Simulation summary

tetragonal AgGaI₄ in P4̄2c / HSE06 hybrid DFT / calculated band gap: 3.36 eV
orthorhombic MgRuSi in Pnma / r2SCAN meta-GGA / volume: 15.3 Å³/atom